Calculated properties

The Sc_Hf-Ta_Hf complex in baddeleyite-type HfO2 (charge -1, spin 1/2, about C1 symmetry, nucleus: Hf with 7 O at 2.04 to 2.24 Å, 3.42 Å from the atom with the most spin) was studied in PBEsol on HSE06 geometries (remark: hardly checked against measurements for such a metal; the isotropic part lacks core polarization), where its A_iso(¹⁷⁷Hf) equals 23.6 MHz and its axial part (A∥ − A_iso)/2 of the ¹⁷⁷Hf hyperfine tensor equals -0.44 MHz.